Simulation summary

formula; space group; system; functional; remark; result; expt.
AlGeLaO6Sr; P4mm; -; GGA-PBEsol; -; "shear modulus 127 GPa; Young's modulus 311 GPa"; -
CsGe5Nb3; P6/mmm; (0001) face; r²SCAN+rVV10; -; surface energy 0.84 J/m2; -
Ga4NbO8; C2/m; -; r²SCAN; -; "density 5.56 g/cm³; energy above competing phases 32 meV/atom; cohesive energy 5.34 eV/atom"; -
CrO17V2W3; P1; -; r²SCAN+rVV10; -; "density 5.52 g/cm³; cohesive energy 6.03 eV/atom"; -
Cu13O7; C2/m; (010) face; r²SCAN+U+rVV10; may be polar; surface energy 1.04 J/m2; -
wurtzite AlAs; -; -; G0W0 with spin-orbit coupling; -; computed band gap 2.67 eV; AlAs (F-43m): band gap 2.16 eV (298 K)
HfLaO6ScSr; Pc; -; HSE; -; computed band gap 5.83 eV; -
TlLu7Ge4O20; P1; (110) surface; r²SCAN; -; surface energy 1.09 J/m2; -
Ga11Ge2In12P23; Pmm2; -; r²SCANh; -; "computed band gap with spin-orbit coupling 0.84 eV; density 4.53 g/cm³; energy above competing phases 58 meV/atom"; -
BiCs3S4; Pnma; (021) face; r²SCAN; -; ionization energy 4.09 eV; -
double perovskite Ba2BiO6Y; Fm-3m; (100) face, on: anion; r²SCAN; -; adsorption energy of H on an anion -1.48 eV; -
chalcopyrite CuAlS2; I-42d; P on S's site; the study of a defect (r²SCAN, against HSE06's band edges); -; defect's formation energy in mid-gap, under the growth that favours it 0.52 eV; -
Mo2AlB2; I-4m2; (001) surface; r²SCAN; -; work function 3.35 eV; -
Mn8Ir9Au5Al4; Cmmm; -; r²SCAN; -; "shear modulus 80 GPa; Young's modulus 210 GPa"; -
AsBr3Cd2Cs2; P-4m2; -; G₀W₀@r²SCAN (with r²SCAN's spin-orbit coupling added); -; "computed least direct gap by G0W0 with spin-orbit coupling 2.52 eV; computed excess of the least direct gap over the band gap by G0W0 with spin-orbit coupling 0.25 eV"; -
Be4CdTe5; Cmc2_1; -; r²SCAN+rVV10; -; bulk modulus 56 GPa; -
CaTe; P63/mmc; (20-21) surface; r²SCAN+rVV10; -; surface energy 0.70 J/m2; -
CaO8Pa2Th; P4/mmm; -; r²SCAN; -; volume 13.4 Å³/atom; -
LuAuO2; R-3m; -; a search for surface states (r²SCAN); -; computed semilocal surface band gap 2.69 eV; -
Al2LiO8V3; R-3m; -; r²SCAN; -; computed band gap 0.64 eV; -
Ge7Ti10; P-31m; -; r²SCAN; -; "density 6.05 g/cm³; energy above competing phases 5 meV/atom; cohesive energy 5.08 eV/atom; states at Fermi level 0.55 per eV per atom"; -
ordered ScTe0.5Se0.5; R3m; -; r²SCAN+rVV10; -; bulk modulus 81 GPa; -
Co7Si4Ti4; P-43m; -; r²SCAN; -; volume 12.1 Å³/atom; -
Al6Mg19O28; R-3m; no spin; r²SCAN; -; volume 9.3 Å³/atom; -
Co3FeGaGeTi2; R3m; (01-15) face; r²SCAN; -; surface energy 2.36 J/m2; -
MgZn3Po4; P-43m; -; r²SCAN+rVV10; -; computed least direct gap 0.47 eV; -
AgGaCl4; P21/c; -; r²SCAN+rVV10; -; "shear modulus 5 GPa; Young's modulus 14 GPa"; -
FKNaO4SrTa; P2_1/c; -; r²SCAN; -; "shear modulus 23 GPa; Young's modulus 59 GPa"; -
Br18Cs6InPb5; P-1; (120) face; r²SCAN+rVV10; perhaps lowered by a distortion; surface energy 0.27 J/m2; -
B2O7Si2; R-3; -; an optimally tuned hybrid (PBE-based); -; "computed excess of the least direct gap over the band gap, by the optimally tuned hybrid 0.17 eV; tuned share of exact exchange at short range 39.9 %; spread of the Wannier function that it's tuned on 1.39 Å²"; -
löllingite (As2Fe); -; -; the study of doping limits (r²SCAN, against HSE06's band edges); -; "p-type doping limit above the valence-band top 0.03 eV; n-type doping limit below the conduction-band bottom -0.63 eV"; -
N16O9WZr15; P1; -; r²SCAN; -; volume 12.7 Å³/atom; -